First-principles data

MnVTe<sub>3</sub> in P2<sub>1</sub>/m
functional: r²SCAN+rVV10
(ρλ)_max (worst transport axis): 53.0 ×10⁻¹⁶ Ω m²
transport spin polarisation: 94 %

CaPtP in Pmc2<sub>1</sub>
functional: r2SCAN
(ρλ)_max (worst transport axis): 660 ×10⁻¹⁶ Ω m²